First-principles data

Q: What does r²SCAN+rVV10 shifted to the HSE06 gap give for C₂₄H₃₄N₂O₁₀ in P1̄?
A: The lowest photon energy with direct absorption coefficient α_dir ≥ 1 μm⁻¹ is 3.91 eV, the calculated absorption onset energy minus bandgap is 0.01 eV, the lowest photon energy with direct absorption coefficient α_dir ≥ 10 μm⁻¹ is 3.91 eV, the direct absorption coefficient at 589 nm is 0.00 per μm and the maximum theoretical PV efficiency for a 0.5-micrometer-thick absorber (direct absorption only) is 0.1 %.

Task: estimate the r²SCAN+rVV10 shifted to the HSE06 gap result for C₂₂H₄₀N₁₀O₈ in P1̄.
Answer: lowest photon energy with direct absorption coefficient α_dir ≥ 1 μm⁻¹ 4.91 eV, calculated absorption onset energy minus bandgap 0.00 eV, lowest photon energy with direct absorption coefficient α_dir ≥ 10 μm⁻¹ 4.93 eV, direct absorption coefficient at 589 nm 0.00 per μm and maximum theoretical PV efficiency for a 0.5-micrometer-thick absorber (direct absorption only) 0.0 %

Task: estimate the r²SCAN shifted to the HSE06 gap result for MgZnSi2O6 in Pbca.
Answer: lowest photon energy with direct absorption coefficient α_dir ≥ 1 μm⁻¹ 6.52 eV, calculated absorption onset energy minus bandgap 0.59 eV, lowest photon energy with direct absorption coefficient α_dir ≥ 10 μm⁻¹ 7.49 eV, direct absorption coefficient at 589 nm 0.00 per μm and maximum theoretical PV efficiency for a 0.5-micrometer-thick absorber (direct absorption only) 0.0 %

Q: What does r²SCAN+rVV10 shifted to the HSE06 gap give for BaLaCl5 in C2/c?
A: The lowest photon energy with direct absorption coefficient α_dir ≥ 1 μm⁻¹ is 5.75 eV, the calculated absorption onset energy minus bandgap is 0.25 eV, the lowest photon energy with direct absorption coefficient α_dir ≥ 10 μm⁻¹ is 6.01 eV, the direct absorption coefficient at 589 nm is 0.00 per μm and the maximum theoretical PV efficiency for a 0.5-micrometer-thick absorber (direct absorption only) is 0.0 %.

Q: What does r²SCAN+U shifted to the HSE06 gap give for Ca₃V₂Si₄O₁₄ in C2/c?
A: The lowest photon energy with direct absorption coefficient α_dir ≥ 1 μm⁻¹ is 4.69 eV, the calculated absorption onset energy minus bandgap is 1.54 eV, the lowest photon energy with direct absorption coefficient α_dir ≥ 10 μm⁻¹ is 5.30 eV, the direct absorption coefficient at 589 nm is 0.00 per μm and the maximum theoretical PV efficiency for a 0.5-micrometer-thick absorber (direct absorption only) is 0.7 %.

Task: estimate the r²SCAN+U shifted to the HSE06 gap result for AgBiNiF₆ (silver bismuth nickel fluoride) in P3̄1c.
Answer: lowest photon energy with direct absorption coefficient α_dir ≥ 1 μm⁻¹ 4.80 eV, calculated absorption onset energy minus bandgap 0.28 eV, lowest photon energy with direct absorption coefficient α_dir ≥ 10 μm⁻¹ 5.27 eV, direct absorption coefficient at 589 nm 0.00 per μm and maximum theoretical PV efficiency for a 0.5-micrometer-thick absorber (direct absorption only) 0.0 %

Task: estimate the r²SCAN+U shifted to the HSE06 gap result for ZnUF₆ (zinc uranium fluoride) in C2/m.
Answer: lowest photon energy with direct absorption coefficient α_dir ≥ 1 μm⁻¹ 6.64 eV, calculated absorption onset energy minus bandgap 3.08 eV, lowest photon energy with direct absorption coefficient α_dir ≥ 10 μm⁻¹ 6.93 eV, direct absorption coefficient at 589 nm 0.00 per μm and maximum theoretical PV efficiency for a 0.5-micrometer-thick absorber (direct absorption only) 0.1 %

Task: estimate the r²SCAN+U shifted to the HSE06 gap result for Tl₃VF₆ (thallium vanadium fluoride) in R3̄m.
Answer: lowest photon energy with direct absorption coefficient α_dir ≥ 1 μm⁻¹ 5.42 eV, calculated absorption onset energy minus bandgap 1.84 eV, lowest photon energy with direct absorption coefficient α_dir ≥ 10 μm⁻¹ 6.68 eV, direct absorption coefficient at 589 nm 0.00 per μm and maximum theoretical PV efficiency for a 0.5-micrometer-thick absorber (direct absorption only) 0.1 %

Q: What does r²SCAN+U shifted to the HSE06 gap give for KVF₄ (potassium vanadium fluoride) in Pna2₁?
A: The lowest photon energy with direct absorption coefficient α_dir ≥ 1 μm⁻¹ is 4.86 eV, the calculated absorption onset energy minus bandgap is 1.23 eV, the lowest photon energy with direct absorption coefficient α_dir ≥ 10 μm⁻¹ is 4.91 eV, the direct absorption coefficient at 589 nm is 0.00 per μm and the maximum theoretical PV efficiency for a 0.5-micrometer-thick absorber (direct absorption only) is 0.1 %.

Task: estimate the r²SCAN shifted to the HSE06 gap result for NaGaSi₂O₆ clinopyroxene.
Answer: lowest photon energy with direct absorption coefficient α_dir ≥ 1 μm⁻¹ 6.64 eV, calculated absorption onset energy minus bandgap 0.20 eV, lowest photon energy with direct absorption coefficient α_dir ≥ 10 μm⁻¹ 7.77 eV, direct absorption coefficient at 589 nm 0.00 per μm and maximum theoretical PV efficiency for a 0.5-micrometer-thick absorber (direct absorption only) 0.0 %

Task: estimate the r²SCAN shifted to the HSE06 gap result for Y₂CuGe₄O₁₂ in P1̄.
Answer: lowest photon energy with direct absorption coefficient α_dir ≥ 1 μm⁻¹ 5.35 eV, calculated absorption onset energy minus bandgap 1.04 eV, lowest photon energy with direct absorption coefficient α_dir ≥ 10 μm⁻¹ 5.88 eV, direct absorption coefficient at 589 nm 0.00 per μm and maximum theoretical PV efficiency for a 0.5-micrometer-thick absorber (direct absorption only) 0.0 %

Task: estimate the r²SCAN shifted to the HSE06 gap result for RbNpGeO5 in C2/c.
Answer: lowest photon energy with direct absorption coefficient α_dir ≥ 1 μm⁻¹ 3.31 eV, calculated absorption onset energy minus bandgap 0.06 eV, lowest photon energy with direct absorption coefficient α_dir ≥ 10 μm⁻¹ 4.92 eV, direct absorption coefficient at 589 nm 0.00 per μm and maximum theoretical PV efficiency for a 0.5-micrometer-thick absorber (direct absorption only) 1.9 %